Computed values

When Hf2S (No. 164) is calculated with PBEsol, the electronic DOS in a window of about ±0.4 eV centered on the Fermi energy is 0.337 states/eV per atom.

We ran PBEsol on SnGeSi4 (P-3m1) and found that its electronic DOS in a window of about ±0.4 eV centered on the Fermi energy is 0.147 states/eV per atom.